{"formula": "RbMgVI6", "sg": "C2", "xc": "r²SCAN+U+rVV10", "average Bader volume of Rb [Å3]": 30.4, "average Bader volume of Mg [Å3]": 6.4, "average Bader volume of V [Å3]": 11.8, "average Bader volume of I [Å3]": 51.0}
{"formula": "Cs₂Np₂PO₄F₇", "sg": "P2₁/c", "xc": "r²SCAN+U", "average Bader volume of Cs [Å3]": 34.7, "average Bader volume of Np [Å3]": 15.2, "average Bader volume of P [Å3]": 2.8, "average Bader volume of O [Å3]": 15.8, "average Bader volume of F [Å3]": 13.8}
{"formula": "Cu₅Sc₆Ge", "sg": "Immm", "xc": "r²SCAN", "average Bader volume of Sc [Å3]": 11.6, "average Bader volume of Cu [Å3]": 22.1, "average Bader volume of Ge [Å3]": 26.9}
{"formula": "GaCuPtCo", "sg": "F4̄3m", "xc": "r²SCAN", "average Bader volume of Co [Å3]": 11.5, "average Bader volume of Pt [Å3]": 19.0, "average Bader volume of Cu [Å3]": 10.7, "average Bader volume of Ga [Å3]": 11.2}
{"formula": "Cs3Y2I9", "sg": "P63/mmc", "xc": "r²SCAN+rVV10", "average Bader volume of Cs [Å3]": 43.0, "average Bader volume of Y [Å3]": 15.7, "average Bader volume of I [Å3]": 52.8}
{"formula": "Ga₂CuSc₃", "sg": "P4/mmm", "xc": "r²SCAN", "average Bader volume of Sc [Å3]": 11.9, "average Bader volume of Cu [Å3]": 22.0, "average Bader volume of Ga [Å3]": 25.4}
{"formula": "TiV3Al2", "sg": "P4/nmm", "xc": "r²SCAN", "average Bader volume of Ti [Å3]": 12.1, "average Bader volume of V [Å3]": 14.8, "average Bader volume of Al [Å3]": 16.9}
{"formula": "Rb2CeP2S7", "sg": "C2", "xc": "r²SCAN+rVV10", "average Bader volume of Rb [Å3]": 27.6, "average Bader volume of Ce [Å3]": 20.3, "average Bader volume of P [Å3]": 10.2, "average Bader volume of S [Å3]": 31.4}
{"formula": "LaGa₃B₄O₁₂", "sg": "R32", "xc": "r²SCAN", "average Bader volume of La [Å3]": 17.4, "average Bader volume of Ga [Å3]": 6.9, "average Bader volume of B [Å3]": 1.5, "average Bader volume of O [Å3]": 12.8}
{"formula": "CuTe₂Br", "sg": "P2₁/c", "xc": "r²SCAN+rVV10", "average Bader volume of Cu [Å3]": 15.5, "average Bader volume of Te [Å3]": 33.9, "average Bader volume of Br [Å3]": 32.0}
{"formula": "Ti6Al2N", "sg": "I4/mmm", "xc": "r²SCAN", "average Bader volume of Ti [Å3]": 13.1, "average Bader volume of Al [Å3]": 22.8, "average Bader volume of N [Å3]": 11.8}
{"formula": "Bi₂AuAs", "sg": "R3m", "xc": "r²SCAN+rVV10", "average Bader volume of Au [Å3]": 26.5, "average Bader volume of Bi [Å3]": 25.9, "average Bader volume of As [Å3]": 25.0}
{"formula": "Li3Pt2As", "sg": "I41/amd", "xc": "r²SCAN", "average Bader volume of Li [Å3]": 3.1, "average Bader volume of Pt [Å3]": 25.4, "average Bader volume of As [Å3]": 20.7}
{"formula": "Cm₂TeI₂", "sg": "R3̄m", "xc": "r²SCAN+rVV10", "mean Bader volume per curium atom [Å3]": 22.7, "average Bader volume of Te [Å3]": 36.8, "average Bader volume of I [Å3]": 46.6}
{"formula": "IrV₂Nb", "sg": "P4₂/mmc", "xc": "r²SCAN", "average Bader volume of Nb [Å3]": 13.6, "average Bader volume of V [Å3]": 11.1, "average Bader volume of Ir [Å3]": 23.2}
{"formula": "Sr5Ga9", "sg": "Cmcm", "xc": "r²SCAN", "average Bader volume of Sr [Å3]": 20.3, "average Bader volume of Ga [Å3]": 26.6}
{"formula": "Cu₂Fe₃VP₆O₂₄", "sg": "P1", "xc": "r²SCAN+U", "average Bader volume of Cu [Å3]": 10.4, "average Bader volume of Fe [Å3]": 7.5, "average Bader volume of V [Å3]": 6.3, "average Bader volume of P [Å3]": 2.8, "average Bader volume of O [Å3]": 14.9}
{"formula": "CrS₂H", "sg": "Pnma", "xc": "r²SCAN", "average Bader volume of Cr [Å3]": 9.9, "average Bader volume of H [Å3]": 4.5, "average Bader volume of S [Å3]": 23.1}
{"formula": "Zn₂CdMg₂Te₅", "sg": "I4̄m2", "xc": "r²SCAN+rVV10", "average Bader volume of Mg [Å3]": 7.5, "average Bader volume of Cd [Å3]": 24.2, "average Bader volume of Zn [Å3]": 17.3, "average Bader volume of Te [Å3]": 48.2}
{"formula": "Pt₂YLa", "sg": "Amm2", "xc": "r²SCAN", "average Bader volume of La [Å3]": 20.9, "average Bader volume of Y [Å3]": 15.8, "average Bader volume of Pt [Å3]": 29.0}
{"formula": "C₁₆H₁₉BrN₂O₂", "sg": "P2₁", "xc": "r²SCAN+rVV10", "average Bader volume of C [Å3]": 8.9, "average Bader volume of H [Å3]": 6.5, "average Bader volume of O [Å3]": 18.0, "average Bader volume of N [Å3]": 9.9, "average Bader volume of Br [Å3]": 35.9}
{"formula": "Li3Ca3Bi2Sb", "sg": "P-62m", "xc": "r²SCAN+rVV10", "average Bader volume of Li [Å3]": 4.1, "average Bader volume of Ca [Å3]": 15.8, "average Bader volume of Bi [Å3]": 55.8, "average Bader volume of Sb [Å3]": 60.6}
{"formula": "C₁₈H₂₀N₄O₈", "sg": "P1̄", "xc": "r²SCAN+rVV10", "average Bader volume of C [Å3]": 8.9, "average Bader volume of H [Å3]": 4.5, "average Bader volume of O [Å3]": 17.5, "average Bader volume of N [Å3]": 14.5}
{"formula": "Al₂Ni₉Sc", "sg": "P4/mmm", "xc": "r²SCAN", "average Bader volume of Sc [Å3]": 9.1, "average Bader volume of Ni [Å3]": 13.1, "average Bader volume of Al [Å3]": 5.1}